Calculations on the close-packed step with a triangular microfacet (type B) between (111) terraces of CoSi$_2$ (fluorite phase, monolayer step from vicinal (331), unreconstructed 7.6 Å terraces topped by an intact Si-Co-Si triple layer, edge termination ranked second in stability by PBEsol at the middle of the chemical potential range, its most undercoordinated atom Si with 4 neighbors, 1 extra Si per repeat unit beyond bulk and terraces) with PBEsol (remark: rough, as it depends on the slab's thickness; such dipoles came out smaller than the few measured ones) yield a step dipole moment per period (positive if it lowers the work function) of -0.092 D. Calculations on a step running parallel to [011] on Al-terminated (100) terraces of AlNi [Pm$\bar{3}$m] (unreconstructed, one layer high, from the vicinal (2 -1 1) surface with terraces 4.0 Å wide, second lowest-energy edge termination in PBEsol at midway chemical potentials, whose least coordinated atom is Ni with 8 neighbours, with 1 fewer Al atom per period than the crystal and its terraces would have) with PBEsol (remark: such dipoles came out smaller than the few measured ones) yield a step dipole moment per period (positive if it lowers the work function) of -0.225 D. Calculations on a step running parallel to [011] on Al-terminated (100) terraces of AlRu [Pm$\bar{3}$m] (unreconstructed, one layer high, from the vicinal (6 -1 1) surface with terraces 12.6 Å wide, second lowest-energy edge termination in PBEsol at midway chemical potentials, whose least coordinated atom is Al with 4 neighbours, with 1 more Al atom per period than the crystal and its terraces would have) with r2SCAN+rVV10 on rescaled PBEsol geometries (remark: such dipoles came out smaller than the few measured ones) yield a step dipole moment per period (positive if it lowers the work function) of -0.642 D. With PBEsol, we obtain for the step along [1-11] on the (110) surface of MoSi2 (C11b structure, unreconstructed, one layer high, from the vicinal (2 1 -1) surface with terraces 5.9 Å wide, second lowest-energy edge termination in PBEsol at midway chemical potentials, whose least coordinated atom is Si with 5 neighbours, with 1 more Si atom per period than the crystal and its terraces would have) (remark: such dipoles came out smaller than the few measured ones) a step dipole moment per period (positive if it lowers the work function) of -0.598 D.